Calculated properties

v2-sregTM gives HfZr4Cu in P4/mmm a density of states within about 0.2 eV of the Fermi level of 1.199 states/eV per atom.
HSE06 gives ScPtPd2 in P4/mmm (at 10 GPa) a lowest optical phonon at the zone centre (negative if imaginary) of 138.3 cm⁻¹.